Simulation summary

Formula & Case & Functional & Remark & Result \\
\hline
a 5-layer stack of GaSe in AbbA CaaC AbbA CaaC AbbA stacking & sites lettered from the bottom, anions in capitals & optB86b-vdW & not checked against measurements; sensitive to the choice of valence shells & binding energy per interface between layers 18.74 meV/Å^2 \\
a 4-layer stack of GaS in AbbA BaaB AccA CaaC stacking & sites lettered from the bottom, anions in capitals & DFT (LDA) & not checked against measurements; the LDA lacks long-range dispersion & binding energy per interface between layers 8.46 meV/Å^2 \\
single-layer H-MoTe$_{2}$ atop polar single-layer CuBiP$_{2}$S$_{6}$ & √3×√3 on 1×1 cells, rotated by 30°, the polar layer strained to fit, the polar layer's dipole away from H-MoTe2, which lies on its side without the Cu & optB86b-vdW & not checked against measurements; sensitive to the choice of valence shells & binding energy between the layers 22.42 meV/Å^2; vertical separation between the closest atomic planes of neighboring layers 3.310 Å \\
a 5-layer stack of WSe2 in AbA BcB AbA BcB CbC stacking & sites lettered from the bottom, anions in capitals & rev-vdW-DF2 & not checked against measurements; sensitive to the choice of valence shells & binding energy per interface between layers 22.63 meV/Å^2 \\